Computed values

filled skutterudite LaOs₄Sb₁₂ / PBEsol / direction-averaged CLTE (PBEsol, full QHA, T = 300 K): 8.6 ppm/K / fraction of the positive thermal expansion canceled by negative-Grüneisen modes at room temperature (PBEsol): 0.0 %
Ti₂ZnC MAX phase / PBEsol, fully quasi-harmonic / direction-averaged CLTE (PBEsol, full QHA, T = 300 K): 10.0 ppm/K
SmCd₂ (P6/mmm) / PBEsol / direction-averaged CLTE (PBEsol, full QHA, T = 300 K): 22.3 ppm/K / adiabatic temperature rise per unit pressure at room temperature (PBEsol): 10.0 K/GPa
Ti₃ReB₆ (Amm2) / PBEsol, fully quasi-harmonic / direction-averaged CLTE (PBEsol, full QHA, T = 300 K): 5.9 ppm/K
ScReAl (Imma) / PBEsol / direction-averaged CLTE (PBEsol, full QHA, T = 300 K): 8.5 ppm/K / fraction of the positive thermal expansion canceled by negative-Grüneisen modes at room temperature (PBEsol): 0.0 %
NbWB₂ (Amm2) / PBEsol, fully quasi-harmonic / direction-averaged CLTE (PBEsol, full QHA, T = 300 K): 5.3 ppm/K
LiCuAl (P-62m) / PBEsol, fully quasi-harmonic / direction-averaged CLTE (PBEsol, full QHA, T = 300 K): 21.8 ppm/K
BaHfN₂ (P4/nmm) / PBEsol / direction-averaged CLTE (PBEsol, full QHA, T = 300 K): 8.1 ppm/K / fraction of the positive thermal expansion canceled by negative-Grüneisen modes at room temperature (PBEsol): 0.0 % / absolute value of the mean linear thermal expansion coefficient at room temperature (PBEsol): 7.7 ppm/K
RaZrO3 (Pm-3m) / PBEsol, fully quasi-harmonic / direction-averaged CLTE (PBEsol, full QHA, T = 300 K): 7.4 ppm/K
LaPt (Fm-3m) / PBEsol / direction-averaged CLTE (PBEsol, full QHA, T = 300 K): 10.0 ppm/K / fraction of the positive expansion contribution compensated by NTE modes (mode Grüneisen parameter γi < 0) at room temperature, calculated with PBEsol: 9 %
MgPdGa (Pnma) / PBEsol / direction-averaged CLTE (PBEsol, full QHA, T = 300 K): 20.0 ppm/K / fraction of the positive thermal expansion canceled by negative-Grüneisen modes at room temperature (PBEsol): 0.0 % / bulk modulus at 0 K times the square of the mean linear thermal expansion coefficient at room temperature (PBEsol): 25.5 J/(m³ K²)
Zr₃O (R-3c) / PBEsol, fully quasi-harmonic / direction-averaged CLTE (PBEsol, full QHA, T = 300 K): 6.8 ppm/K
Al₄ZrN₅ (R3m) / PBEsol / direction-averaged CLTE (PBEsol, full QHA, T = 300 K): 5.0 ppm/K / fraction of the positive thermal expansion canceled by negative-Grüneisen modes at room temperature (PBEsol): 1 %
Mg2RhB6 (Cmmm) / PBEsol / direction-averaged CLTE (PBEsol, full QHA, T = 300 K): 8.0 ppm/K / fraction of the positive thermal expansion canceled by negative-Grüneisen modes at room temperature (PBEsol): 0.0 %
HoPd₅Ge (P4/mmm) / PBEsol / direction-averaged CLTE (PBEsol, full QHA, T = 300 K): 11.1 ppm/K / fraction of the positive thermal expansion canceled by negative-Grüneisen modes at room temperature (PBEsol): 0.0 %
Zr5CuSb3 (P63/mcm) / PBEsol / direction-averaged CLTE (PBEsol, full QHA, T = 300 K): 9.6 ppm/K / fraction of the positive thermal expansion canceled by negative-Grüneisen modes at room temperature (PBEsol): 0.0 %
LiTi₃N₄ (C2/m) / PBEsol, fully quasi-harmonic / direction-averaged CLTE (PBEsol, full QHA, T = 300 K): 9.5 ppm/K
TiP₂OS₆ (Fdd2) / PBEsol / direction-averaged CLTE (PBEsol, full QHA, T = 300 K): 25.6 ppm/K / fraction of the positive thermal expansion canceled by negative-Grüneisen modes at room temperature (PBEsol): 3 %
RbB₆ (Pm-3m) / PBEsol, fully quasi-harmonic / direction-averaged CLTE (PBEsol, full QHA, T = 300 K): 5.3 ppm/K